Calculated properties

dissociative electron attachment to gas-phase TaOF₂ yielding TaF₂⁻ + O | CCSD(T)//ωB97X-D3(BJ) (remark: not checked against measurements; a ground state's spin is unsure) | minimum energy thermochemically required for the reaction at 0 K 6.56 eV
gas-phase dissociative electron attachment e⁻ + AlCl2(OMe) → AlCl2 + OCH3⁻ | ωB97M-V//ωB97X-D3(BJ) (remark: not checked against measurements) | minimum energy thermochemically required for the reaction at 0 K 3.38 eV
gas-phase dissociative ionization e⁻ + TaF4(OtBu) → TaF3(OtBu) + F⁺ + 2 e⁻ | r²SCAN-D4//ωB97X-D3(BJ) (remark: not checked against measurements) | minimum energy thermochemically required for the reaction at 0 K 23.68 eV
gas-phase DEA pathway of Ga(NCO)₃ with Ga(NCO)₂⁻ as the ionic fragment and NCO as the neutral fragment | PBE0-D3(BJ)//ωB97X-D3(BJ) (remark: not checked against measurements) | minimum energy thermochemically required for the reaction at 0 K 1.05 eV
loss of Cl⁻ from IrHCl₂ on gas-phase electron attachment to leave neutral IrHCl | B2GP-PLYP-D3(BJ)//ωB97X-D3(BJ) (remark: not checked against measurements) | minimum energy thermochemically required for the reaction at 0 K 0.26 eV
the gas-phase ion-pair formation e⁻ + FeI(CO)3 → Fe(CO)3⁺ + I⁻ + e⁻ | PBE0-D3(BJ)//ωB97X-D3(BJ) (remark: not checked against measurements; a ground state's spin is unsure) | minimum energy thermochemically required for the reaction at 0 K 6.58 eV
the gas-phase dissociative electron attachment e⁻ + ZrCl4(py) → ZrCl3(py) + Cl⁻, py: pyridine | B2GP-PLYP-D3(BJ)//ωB97X-D3(BJ) (remark: not checked against measurements) | minimum energy thermochemically required for the reaction at 0 K 1.24 eV
the gas-phase dissociative ionization e⁻ + WCl5(OH2) → WCl4(OH2) + Cl⁺ + 2 e⁻ | r²SCAN-D4//ωB97X-D3(BJ) (remark: not checked against measurements) | minimum energy thermochemically required for the reaction at 0 K 15.92 eV
gas-phase dissociative electron attachment e⁻ + RhCp(NH3) → Rh(NH3)⁻ + Cp | B2GP-PLYP-D3(BJ)//ωB97X-D3(BJ) (remark: not checked against measurements; spin-contaminated) | minimum energy thermochemically required for the reaction at 0 K 3.40 eV
gas-phase EI fragmentation pathway ReO₂F + e⁻ → ReO₂ + F⁺ + 2e⁻ | CCSD(T)//ωB97X-D3(BJ) (remark: not checked against measurements; some of this molecule's thresholds have a large triples correction) | minimum energy thermochemically required for the reaction at 0 K 23.36 eV
loss of Br⁻ from SnH₂Br on gas-phase electron attachment to leave neutral SnH₂ | B2GP-PLYP-D3(BJ)//ωB97X-D3(BJ) (remark: not checked against measurements) | minimum energy thermochemically required for the reaction at 0 K -0.93 eV
gas-phase dissociative electron attachment e⁻ + SiCl(NMe2)3 → SiCl(NMe2)2⁻ + NMe2 | ωB97M-V//ωB97X-D3(BJ) (remark: not checked against measurements) | minimum energy thermochemically required for the reaction at 0 K 2.55 eV
gas-phase dissociative electron attachment e⁻ + W(NtBu) → W⁻ + NtBu | r²SCAN-D4//ωB97X-D3(BJ) (remark: not checked against measurements) | minimum energy thermochemically required for the reaction at 0 K 4.19 eV
gas-phase EI fragmentation of GeH₂(CO) giving [GeH₂]⁺ (a loose complex of fragments) + CO + 2e⁻ | ωB97M-V//ωB97X-D3(BJ) (remark: not checked against measurements) | minimum energy thermochemically required for the reaction at 0 K 9.35 eV
the gas-phase dissociative electron attachment e⁻ + MoO(NMe2)2 → Mo(NMe2)2 + O⁻ | ωB97M-V//ωB97X-D3(BJ) (remark: not checked against measurements) | minimum energy thermochemically required for the reaction at 0 K 5.25 eV
the gas-phase dissociative electron attachment e⁻ + Ir(iPr-amd) → Ir + iPr-amd⁻, iPr-amd: N,N'-diisopropylacetamidinato | B2GP-PLYP-D3(BJ)//ωB97X-D3(BJ) (remark: not checked against measurements; includes a large, rough spin-orbit shift) | minimum energy thermochemically required for the reaction at 0 K 1.51 eV